First-principles data

- SrMn3(P2O7)2 [P21/c]: r²SCAN+U crystal density 3.69 g/cm³, ΔE vs. competing phases -1 meV/atom
- LaCrO3 [Pnma]: r2SCAN crystal density 6.76 g/cm³, ΔE vs. competing phases -128 meV/atom, atomization energy per atom 6.37 eV per atom [measured: density = 6.74 g/cm³ (perovskite)]
- MgScHfN3 [P3112]: r2SCAN crystal density 7.14 g/cm³, ΔE vs. competing phases 2 meV/atom, atomization energy per atom 6.26 eV per atom
- Hg2Ag5CuPd8 [C2/m]: r²SCAN-L crystal density 11.68 g/cm³, total DOS at the Fermi energy 0.49 per eV per atom
- Hf3Te2 [I4/mmm], no spin: r²SCAN+rVV10 crystal density 10.59 g/cm³, atomization energy per atom 5.74 eV per atom, total DOS at the Fermi energy 0.374 per eV per atom
- LiRbSe [P4/nmm]: r²SCAN+rVV10 crystal density 3.65 g/cm³, ΔE vs. competing phases -52 meV/atom, atomization energy per atom 3.11 eV per atom
- Bi2Rh3Te [Cmcm]: r2SCAN crystal density 11.44 g/cm³, ΔE vs. competing phases 31 meV/atom, atomization energy per atom 4.10 eV per atom, total DOS at the Fermi energy 0.58 per eV per atom
- MoTa3PaY11O28 [P2]: r2SCAN crystal density 6.55 g/cm³, ΔE vs. competing phases 32 meV/atom, atomization energy per atom 7.29 eV per atom
- NiLaSb2 [P4/nmm]: r2SCAN crystal density 7.42 g/cm³, ΔE vs. competing phases 45 meV/atom, atomization energy per atom 4.25 eV per atom, total DOS at the Fermi energy 0.64 per eV per atom
- Mn3N [Cmcm]: r2SCAN crystal density 6.19 g/cm³, ΔE vs. competing phases 17 meV/atom, atomization energy per atom 3.98 eV per atom, total DOS at the Fermi energy 0.46 per eV per atom
- Al3Li2NaSb2Te2Br2 [P3m1]: r²SCAN+rVV10 crystal density 3.76 g/cm³, ΔE vs. competing phases 113 meV/atom, atomization energy per atom 3.26 eV per atom, total DOS at the Fermi energy 0.20 per eV per atom
- Mg2Lu2O5 [Cmcm]: r2SCAN crystal density 7.72 g/cm³, ΔE vs. competing phases 120 meV/atom, atomization energy per atom 6.27 eV per atom